Calculated properties

Calculations on a free-standing (110) slab of polar orthorhombic (Pca21) HfO₂ with 8 cation layers (polar axis along c, under +1.5% biaxial strain, clean surfaces) with r2SCAN+rVV10 (remark: not checked against measurements) yield a surface energy (mean of both faces, relative to the equally strained crystal) of 2.0 J/m2, an energy relative to the bulk monoclinic (P21/c) phase without strain of 647.8 meV per cation, an energy of the equally strained crystal that it was cut from relative to the bulk monoclinic (P21/c) phase without strain of 65.8 meV per cation and a magnitude of the difference between its faces' vacuum levels of 0.00 eV.